Computed values

## Mg2Pd3Cu3 (space group #47)
r2SCAN results
G: 54.1 GPa
Young's modulus: 143 GPa
ν: 0.32
calculated density: 8.32 g cm⁻³
modulus of hydrostatic compression: 131 GPa
elastic anisotropy index Aᵁ: 1.6

## CaCu7O12 (space group #204)
r2SCAN results
G: 77.7 GPa
Young's modulus: 206 GPa
ν: 0.33
calculated density: 5.99 g cm⁻³
modulus of hydrostatic compression: 198 GPa
elastic anisotropy index Aᵁ: 0.00

## Ti4Co7Si6 (space group #229)
r2SCAN results
G: 131 GPa
Young's modulus: 325 GPa
ν: 0.24
calculated density: 6.25 g cm⁻³
modulus of hydrostatic compression: 207 GPa
elastic anisotropy index Aᵁ: 0.09

## ScHfRu2 (space group #123)
r2SCAN results
G: 87.8 GPa
Young's modulus: 226 GPa
ν: 0.29
calculated density: 10.7 g cm⁻³
modulus of hydrostatic compression: 180 GPa
elastic anisotropy index Aᵁ: 0.38

## CaPd(BO3)2 (space group #148)
r2SCAN results
G: 60.9 GPa
Young's modulus: 159 GPa
ν: 0.30
calculated density: 4.16 g cm⁻³
modulus of hydrostatic compression: 126 GPa
elastic anisotropy index Aᵁ: 1.5

## Ti4TaN4 (space group #87)
r2SCAN results
G: 161 GPa
Young's modulus: 402 GPa
ν: 0.25
calculated density: 7.44 g cm⁻³
modulus of hydrostatic compression: 269 GPa
elastic anisotropy index Aᵁ: 0.15

## Ti3NiRhIrGa3 (space group #174)
r2SCAN results
G: 89.9 GPa
Young's modulus: 231 GPa
ν: 0.29
calculated density: 9.00 g cm⁻³
modulus of hydrostatic compression: 180 GPa
elastic anisotropy index Aᵁ: 0.04

## double perovskite Ba2CaIrO6
r2SCAN results
G: 67.2 GPa
Young's modulus: 170 GPa
ν: 0.27
calculated density: 6.83 g cm⁻³
modulus of hydrostatic compression: 122 GPa
elastic anisotropy index Aᵁ: 0.36

## Ti3WCu2 (space group #123)
r2SCAN results
G: 51.2 GPa
Young's modulus: 138 GPa
ν: 0.35
calculated density: 8.40 g cm⁻³
modulus of hydrostatic compression: 147 GPa
elastic anisotropy index Aᵁ: 0.39

## MnFe2SnC (space group #12)
r2SCAN results
G: 77.2 GPa
Young's modulus: 193 GPa
ν: 0.25
calculated density: 7.82 g cm⁻³
modulus of hydrostatic compression: 129 GPa
elastic anisotropy index Aᵁ: 0.21

## C6H6ClCuNO3 (space group #2)
r2SCAN+rVV10 results
G: 11.3 GPa
Young's modulus: 29.9 GPa
ν: 0.32
calculated density: 2.20 g cm⁻³
modulus of hydrostatic compression: 16.0 GPa
elastic anisotropy index Aᵁ: 12

## La2FeAuC (space group P4/mmm)
r2SCAN results
G: 39.1 GPa
Young's modulus: 102 GPa
ν: 0.30
calculated density: 8.31 g cm⁻³
modulus of hydrostatic compression: 86.3 GPa
elastic anisotropy index Aᵁ: 1.3